gallium mononitride, F incorporated on the N sublattice (F_N), charge +1, spin 1/2, about Cs symmetry, nucleus: Ga with 3 N at 1.90 to 1.91 Å and 1 F at 2.07 Å, 3.44 Å from the atom with the most spin, mean of 2 alike; HSE06 (remark: this charge is never the stable one; the isotropic part lacks core polarization); principal ⁶⁹Ga hyperfine value (smallest in size): 46.7 MHz; principal ⁶⁹Ga hyperfine value (middle in size): 47.5 MHz; principal ⁶⁹Ga hyperfine value (largest in size): 74.5 MHz
beta-gallium sesquioxide (space group C2/m, No. 12), O–O complex (O_i–O_i), charge -1, spin 1/2, about Ci symmetry, nucleus: Ga with 5 O at 1.84 to 1.98 Å, 1.97 Å from the atom with the most spin, mean of 2 alike; HSE06 (remark: this charge is never the stable one; the isotropic part lacks core polarization); principal ⁶⁹Ga hyperfine value (smallest in size): -32.7 MHz; principal ⁶⁹Ga hyperfine value (middle in size): -33.2 MHz; principal ⁶⁹Ga hyperfine value (largest in size): -34.9 MHz